First-principles data

C2 Mo1 Si1 (space group P3m1, trigonal) was studied in r2SCAN, where its density of states within about 0.2 eV of the Fermi energy equals 0.285 states/eV per atom and its ⟨vF⟩ equals 3.630 10⁵ m/s.
Within r2SCAN, ordered Sn0.3Ge0.4Si0.3 (space group Cm, monoclinic) (-3% biaxial strain in the (001) plane, other dimensions held) is found to have a mean nearest-neighbour (NN) spacing of 2.429 Å, a distance from tin to the closest atom in its first coordination shell of 2.520 Å and a longest Sn–X distance (X = first-shell neighbor) of 2.745 Å.
C1 N1 Ti1 W1 (space group P3, trigonal) (at 2.5 GPa) was studied in PBE, where its lattice parameter a equals 5.135 Å, its cell length c equals 5.696 Å, its calculated density equals 9.870 g/cm³, its mean nearest-neighbour (NN) spacing equals 2.039 Å, its distance from titanium to the closest atom in its first coordination shell equals 2.130 Å and its longest Ti–X distance (X = first-shell neighbor) equals 2.164 Å.
aluminum tantalate (space group P-42_1m, tetragonal) (on the lattice of AlVO4) was studied in HSE06, where its computed Eg^dir equals 5.293 eV.
Ag3VO4 (space group C2/c) was studied in revTPSS, where its average electron effective mass equals 1.22 m_0.
Within rVV10, Cd1 Se1 Sn1 Te1 (space group R3m, rhombohedral) (on the lattice of SnGeSeTe) is found to have a mean nearest-neighbour (NN) spacing of 2.981 Å and an average Cd-site bond length (6 nearest neighbors) of 3.023 Å.
Within PBEsol, ordered Ga0.625Al0.375N (space group Cm, monoclinic) is found to have an average volume per atom of 11.0 A^3/atom.
Within PET-OMat-S (machine-learned potential), ordered Sc0.5In0.5Co3N (space group P4/mmm, tetragonal) is found to have an elastic tensor component C44 of 75.64 GPa.
Within MACE-MPA-0 (machine-learned potential), Bi4 Pt1 (space group P4/nbm, tetragonal) is found to have an average volume per atom of 29.0 A^3/atom.
Al1 F6 Li1 Ni1 (space group P321, trigonal) was studied in r2SCAN, where its maximum local spin moment equals 1.790 μB.
Within PBEsol, Sb2 Sr1 V1 (space group I4/mmm, tetragonal) (+0.5% biaxial strain in the (110) plane) is found to have a total magnetic moment per atom of 0.00 μB/atom.
Within PBE, NaLiNi2O4 (space group C2/m) (-1% biaxial strain in the (001) plane) (remark: doubtful) is found to have a density of states within about 0.2 eV of the Fermi energy of 0.095 states/eV per atom and a spin polarisation in the vicinity of the Fermi level of 69.10 %.
Within LDA, ordered CuIn0.75Ga0.25O2 (space group P2/m, monoclinic) (remark: doubtful: the gap is so narrow that the bands may be inverted) is found to have an average electron effective mass of 0.46 m_0.
Within LDA, In2PAs (space group P-4m2) (+1% biaxial strain in the (100) plane) is found to have a cell length c of 5.989 Å, a calculated density of 5.266 g/cm³, a mean nearest-neighbour (NN) spacing of 2.565 Å, a distance from indium to the closest atom in its first coordination shell of 2.548 Å, a longest In–X distance (X = first-shell neighbor) of 2.613 Å and a strain component in the direction normal to (100) of -0.690 %.
Within rev-vdW-DF2, NbSi3C2Ge2 (space group P3m1) is found to have a density of states within about 0.4 eV of the Fermi energy of 0.393 states/eV per atom.
Within SCAN, Ge1 La1 O8 Si1 Ta1 (space group I-4m2, tetragonal) is found to have a computed band gap of 3.50 eV.